Calculated properties

When C$_{2}$NbSc (R$\bar{3}$m) is calculated with DFT (r2SCAN), the phonon-limited resistivity at room temperature along the most conductive direction (r2SCAN) is 25.02 uOhm cm, the resistivity ratio of the least conductive to the most conductive direction at the r2SCAN level is 1.02, the phonon-limited resistivity at 77 K from the Ziman formula (r2SCAN) is 2.27 uOhm cm, the phonon-limited temperature coefficient of resistivity α (300 K) is 0.46 % per K, the electron transport lifetime τ$_{tr}$ at room temperature (Drude model, r2SCAN) is 16.4 fs and the unscreened plasma frequency ω$_{p}$ from the r²SCAN functional is 3.44 eV.
We ran DFT (r2SCAN) on Li$_{2}$PtSn (F$\bar{4}$3m) and found that its phonon-limited resistivity at room temperature along the most conductive direction (r2SCAN) is 9.05 uOhm cm, its resistivity ratio of the least conductive to the most conductive direction at the r2SCAN level is 1, its phonon-limited resistivity at 77 K from the Ziman formula (r2SCAN) is 1.67 uOhm cm, its temperature coefficient of the phonon-limited resistivity at room temperature in r2SCAN is 0.36 % per K, its electron transport lifetime τ$_{tr}$ at room temperature (Drude model, r2SCAN) is 10.0 fs and its unscreened plasma frequency ω$_{p}$ from the r²SCAN functional is 7.35 eV.